Task: estimate the HSE06+D3 result for C8H26Al2N4 (P-1).
Answer: cell volume per atom 8.3 Å³ per atom

Q: What does GGA-PBEsol give for Ta2WGe2 (P4/mbm) (+3% biaxial strain in the (001) plane)?
A: The cell volume per atom is 16.3 Å³ per atom.